DFT results

crystal; symmetry; system; method; remark; result
CuSnPTe; R3m; -; r²SCAN; without LO-TO splitting; highest zone-center phonon 332 cm⁻¹
Ru2Pt; R32; -; PBEsol; -; resistivity times mean free path, ρλ (along c) 5.407 10⁻¹⁶ Ω m²
Sc2CuZn3; R-3m; -; PET-OMat-S (machine-learned potential); -; bulk modulus 84 GPa
Ti3GaC; Cmcm; uniaxially strained by -2.4% along [001], zero transverse strain; MACE-MPA-0 (machine-learned potential); -; "energy relative to the unstrained cell 6.347 meV/atom; uniaxial stress, positive in tension -6.110 GPa"
MgCdPt2O6; R3; cell parameters taken from MgZnPt2O6; AM05; doubtful; "mean electronic relative permittivity 10.39; long-wavelength refractive index (mean over directions) 3.224"
ZrMo2AlN4; P3m1; -; PET-OMAD-S (machine-learned potential); -; "elastic constant C44 47.36 GPa; Poisson's ratio (Hill average) 0.377; longitudinal speed of sound in a polycrystal 6.680 km/s; transverse speed of sound in a polycrystal 2.966 km/s; elastic Debye temperature 433.8 K"
Co2N; Pnnm; -; HSEsol; without LO-TO splitting; highest zone-center phonon 673 cm⁻¹
HfTaNbC2; Imm2; (001) biaxial strain, ε = +2%; HSE06; -; volume 14.1 Å³ per atom